DFT results

Q: What does DFT-r2SCAN give for an O atom (bonded to 1 In and 2 Ga; 3.50 Å from the defect) at an O vacancy holding two H (charge 0; as two H on metals; the missing O was bonded to 2 In and 1 Zn; nearest metals In at 2.0 Å, In at 2.1 Å, Zn at 2.2 Å, Ga at 2.9 Å and Zn at 3.3 Å) in a-InGaZnO₄ model prepared by cooling at 3 K/ps (remark: not checked against measurements; a learned potential made the glass; with the core hole its sign may differ)?
A: The initial-state O 1s core-level shift (CLS) from the mean O binding energy in the defect-free film is -0.17 eV and the initial-state oxygen 1s core-electron binding energy minus that of the same atom without the defect is -0.10 eV.